Calculated properties

HSE06 run on intact Si–N bond close to the Si3N4/polar-face Al0.25Ga0.75N interface, 1.1 Å into the amorphous Si3N4 from interface 2, the N face, (000-1), of Al0.25Ga0.75N against Si3N4, total charge 0, reaction: among the atoms of Si-N + a free H atom, a step that forms N-H (remark: one path at one site in one model; an end point may not be fully relaxed; the start is hardly a minimum; not checked against measurements) finished: relative energy of the initial state, neutral site plus free H atom as reference = -0.17 eV